First-principles data

Crystal	Case	Functional	Remark	EB(Cl 2p3/2) (EF = 0, calibrated to one experimental line) [eV]
pristine Co(0001)	Cl atom (bonded to 3 Co of the surface; one of 2 alike) of reacted GaCl3 (split into ClGa (on Co) and 2 × Cl (on Co)), at a coverage of 1.19/nm²	r2SCAN ΔSCF on r2SCAN+rVV10 geometries	its lab check passed, but had no case like this; other products may be lower	198.67